Calculated properties

Crystal & Space group & Case & Method & Result \\
\hline
AgGaTe2 & R3m & S substituting for Te (next to 1 Ag and 3 Ga), 1 in 14 & SevenNet-0 (machine-learned potential) & substitution energy -0.15 eV \\
InPd$_{2}$SbBi & C2/m, #12 & - & PET-OMat-S (machine-learned potential) & bulk modulus 82 GPa \\
Ir2CoPt & P4mm & - & DFT (PBEsol) & computed band gap 0.00 eV \\
Sc$_{3}$Hf$_{2}$N$_{4}$ & C2/m, #12 & - & GAM & density of states within about 0.4 eV of the Fermi level 0.350 states/eV per atom \\
LiZrRhPb & F$\bar{4}$3m, #216 & (110) face, 6.9 Å film & HISS+SOC & electron affinity 3.09 eV \\
Ca2AuO2Br & R-3m & (11-20) surface, 7.5 Å film & WC & ionization energy 4.07 eV \\
MgAg2Sn & P4/mmm & neutral Sn-on-Ag antisite, 32-atom cell & DFT (r2SCAN) & density of states within about 0.4 eV of the Fermi level 0.305 states/eV per atom \\
Ca$_{3}$Ag$_{2}$Al$_{7}$ & R$\bar{3}$m, #166 & - & DFT (r2SCAN) & density of states within about 0.4 eV of the Fermi level 0.363 states/eV per atom \\